{"formula": "SiF4 adsorbate on a bare m-HfO2(001) slab", "case": "molecular adsorbate, areal density 0.95 nm⁻²", "xc": "r2SCAN+rVV10", "remark": "the surface is metastable, as it has a lower form; at best metastable, as a reacted form is lower in r2SCAN+rVV10; a bond of the surface opens", "deformation energy of the surface [eV]": 1.49, "deformation energy of the adsorbate [eV]": 4.16, "interaction energy of the deformed adsorbate and surface [eV]": -8.27, "nonlocal dispersion term of the adsorption energy [eV]": -0.40, "zero-point energy change on adsorption [eV]": 0.04, "highest harmonic wavenumber of the adsorbate [cm-1]": 1025}
{"formula": "atomic N adsorbed on hydroxylated monoclinic ZrO2(-111), with 2.3 terminal OH, 2.3 bridging OH and 2.3 H2O per nm²", "case": "0.75 adsorbates per nm²", "xc": "r2SCAN+rVV10", "remark": "at best metastable, as a reacted form is lower in r2SCAN+rVV10; a bond of the surface opens", "deformation energy of the surface [eV]": 3.19, "interaction energy of the deformed adsorbate and surface [eV]": -4.71, "nonlocal dispersion term of the adsorption energy [eV]": -0.09, "zero-point energy change on adsorption [eV]": 0.10, "highest harmonic wavenumber of the adsorbate [cm-1]": 1236}
{"formula": "CF2 on Pt(111) precovered with 0.25 ML O in fcc sites, (2×2) cell", "case": "molecular adsorbate, areal density 0.94 nm⁻²", "xc": "r2SCAN+rVV10", "remark": "at best metastable, as a reacted form is lower in r2SCAN+rVV10; a bond of the surface opens", "deformation energy of the surface [eV]": 2.23, "deformation energy of the adsorbate [eV]": 0.14, "interaction energy of the deformed adsorbate and surface [eV]": -5.76, "nonlocal dispersion term of the adsorption energy [eV]": -0.21, "zero-point energy change on adsorption [eV]": 0.11, "highest harmonic wavenumber of the adsorbate [cm-1]": 1166}
{"formula": "ethanol adsorbed on clean Re(0001)", "case": "molecular adsorbate, areal density 0.95 nm⁻²", "xc": "r2SCAN+rVV10", "deformation energy of the surface [eV]": 0.05, "deformation energy of the adsorbate [eV]": 0.04, "interaction energy of the deformed adsorbate and surface [eV]": -1.08, "nonlocal dispersion term of the adsorption energy [eV]": -0.35}